Computed values

Calculations on the (001) surface of CrPdAs (Pnma) (15.1 Å film) with HSE06 hybrid DFT (remark: doubtful: the result may have an error that comes from the set-up or the analysis) yield a largest single-site spin moment (m_max) of 3.616 μB.